aqueous equilibrium C3H12N2²⁺ ⇌ C3H11N2⁺ + H⁺, ligand, in any protonation state: 1,3-diaminopropane by r²SCAN-D4/SMD//B3LYP-D4 with 12 explicit outer waters (remark: the method's mean absolute error on like measurements is 2.0 log units; a structure keeps a stray imaginary mode) → acid ionization constant (pK_a) at 25 °C 8.1
MoSi₂ in #139, freestanding 0.78 nm thick membrane with (001) surface orientation, made, 6 atomic planes, both sides ending in Si 1.29 Å above the adjacent Mo plane as cut, ordered Cl overlayer adsorbed on the upper side at 9.7 atoms nm⁻², current in the [010] direction at 300 K by PBEsol on rescaled r²SCAN geometries (remark: not checked against measurements; the adsorbed atoms are so close that they probably repel and overlap) → width-normalized ballistic conductance 6.43 G₀/nm, area-normalized ballistic conductance 0.639 ×10¹⁵ S/m², ratio of ballistic conductance per cross-sectional area to that of the bulk 5.43, electrical conductivity normalized to the bulk value for the same constant relaxation time 3.17
α-PbO2-type TiO2 with 4 Sn for Ti in 8 formula units, one quasi-random cell, stress-free by LDA (remark: the same calculation in r2SCAN+rVV10 missed its lab check; these methods wrongly put other TiO2 phases below rutile; the α-PbO2-type cell's phonons weren't tested) → total energy with respect to the rutile phase -23.4 meV per formula unit
h-BN in P63/mmc, Pt on B's site by r²SCAN+rVV10 with HSE06 band edges (remark: spin-orbit coupling matters here, and is left out; less sure for a partly filled d or f shell; the host's gap may be too narrow) → ε(0/+) − Ev 1.87 eV, Ec − ε(0/+) 3.64 eV, ε(−/0) − Ev 3.14 eV, Ec − ε(−/0) 2.37 eV, ε(2−/−) − Ev 4.40 eV, Ec − ε(2−/−) 1.11 eV
dehydrated surface of amorphous SiO₂ with strained, exposed silicon sites and free OH groups at 1.4 nm⁻², band of the antisymmetric Hf-Cl stretch of Cl bonded to Hf (2 modes per cell) at the reacting site after the step O-H* + HfCl4 → O-HfCl3* + HCl, 1.5 nm² surface cell by GGA-PBEsol (remark: not checked against measurements; one small patch, and a learned potential made the glass; the product may have lower forms; rough, from few k-points) → IR intensity per cell summed over both in-plane directions 110 km/mol
monoclinic HfO₂ in #14, nickel substitutional on hafnium (Ni_Hf), charge -1, spin 1/2, about C1 symmetry, nucleus: O with 3 Hf at 2.09 to 2.20 Å and 1 Ni at 2.16 Å, 2.16 Å from the atom with the most spin by DD-PBE0 on HSE06 geometries (remark: the ground state is unsure) → isotropic ¹⁷O HFCC -45.2 MHz, anisotropic ¹⁷O hyperfine coupling constant b (A∥ = a + 2b) -10.3 MHz, oxygen-17 quadrupole coupling constant (QCC) -1.60 MHz, Voronoi atomic spin population ρ 0.059 electrons
c-In₂O₃, rhodium substitutional on indium (Rh_In), charge 0, on the In site with 6 O at 2.18 Å, atom: O with 1 Rh at 2.08 Å and 3 In at 2.16 to 2.22 Å, 2.1 Å from the defect by PBEsol ΔSCF on r²SCAN geometries (remark: such values missed their lab check) → O 1s core-level binding energy shift from the defect-free crystal 0.07 eV
a-InGaZnO (In:Ga:Zn = 1:1:2), Zn atom (bonded to 3 O; to 4 O without the defect; 1.82 Å from the defect) at an O vacancy (charge 0; the missing O was bonded to 3 In and 1 Zn; nearest metals In at 1.8 Å, Zn at 1.8 Å, In at 2.2 Å, In at 2.9 Å and Zn at 3.7 Å) by r²SCAN (remark: such values missed their lab check; a learned potential made the glass) → ⁶⁷Zn NMR quadrupolar coupling parameter C_Q -16.1 MHz, EFG tensor asymmetry 0.65
gas-phase reaction SnI4 → SnI3 + I by a collision-limit estimate on ωB97M(2)//PBE0-D3(BJ) (remark: not checked against measurements) → log10 of the upper limit to the high-pressure-limit rate constant (s⁻¹) at 200 °C -7.4, log10 of the upper limit to the high-pressure-limit rate constant (s⁻¹) at 300 °C -3.0, log10 of the upper limit to the high-pressure-limit rate constant (s⁻¹) at 400 °C 0.1
CoSi in #198, C substituting for Co in an off-center position by RPBE + defect scattering theory (remark: not checked against measurements; only the initial slope, as a whole at.% may add far less; may not be converged with the cell's size) → residual resistivity per atomic percent in the dilute limit 1560 μΩ cm per at.%
amorphous In-Ga-Zn oxide (In:Ga:Zn = 3:1:1), In atom (neighbours O at 2.13, 2.16, 2.24, 2.26 and 2.28 Å; H at 1.84 Å; nearest metal Ga at 3.01 Å; 1.84 Å from the defect) at an O vacancy holding one H (charge 0; as H on metal; the missing O was bonded to 3 In; nearest metals In at 2.0 Å, In at 2.1 Å, In at 2.1 Å, Ga at 3.5 Å and In at 3.8 Å) by LAK on r²SCAN geometries (remark: a learned potential made the glass; it may ionize in a larger cell; this form is never the stable one in HSE06) → s-channel spin population in the atom's projector augmented-wave sphere 0.004 electrons, α minus β p-electron population in the atom's PAW sphere 0.006 electrons, on-site d spin population (PAW sphere) 0.004 electrons
the gas-phase oxidative addition Fe(CO)4 + H2 → FeH2(CO)4 by PBE0-D3(BJ) on a saddle from the learned potential OrbMol-v2 (remark: not checked against measurements; DFT didn't confirm this saddle) → transition-state electronic energy relative to the separated reactants (triplet path) 162.8 kJ/mol